[r2SCAN meta-GGA] thallium niobium tungsten oxide TlNb12WO33 in Pmmm: shear modulus = 35 GPa, Young's modulus = 91 GPa